Within ωB97M-V/SMD//B3LYP-D4, the first intermediate in the aqueous cleavage of the B-N bond of B(NH2)(OH)-NHB(NH2)2 (a cluster model of boron nitride) by HF (3 further explicit waters, etchant at 1 mol/L, associative path; at this point: adduct) is found to have a B-N Wiberg bond order (bond to the leaving group) of 0.84, a q_IAO(central B) of 0.90 e, an IAO-derived partial atomic charge on the N being displaced of -0.87 e and a B-F WBO (newly formed bond) of 0.68.